DFT results

- monoclinic zirconium oxide [P2$_1$/c], Sc$_{\mathrm{Zr}}$-C$_{\mathrm{O}}$ pair, charge 0, spin 1/2, on the O site with 3 Zr at a mean 2.09 Å, about C1 symmetry, nucleus: Zr with 6 O at 2.04 to 2.34 Å and 1 C at 2.41 Å, 2.41 Å from the atom with the most spin: DD-PBE0 on HSE06 geometries (remark: this charge is never the stable one; the isotropic part is numerically unsure by about 3 MHz; the isotropic part lacks core polarization) a$_{iso}$(⁹¹Zr) -18.2 MHz